Formula  Space group  Functional  Lowest optical phonon at the zone centre (negative if imaginary) [cm⁻¹]
BaCu<sub>2</sub>Se<sub>2</sub>  I4/mmm  PBEsol  52.80